## ordered Na₀.₅Li₀.₅AuBr₂ (P2/m, No. 10)
PET-OMat-S (machine-learned potential) results
ΔE_mix vs. R3̄m LiAuBr₂ and R3̄m NaAuBr₂: 6.306 meV atom⁻¹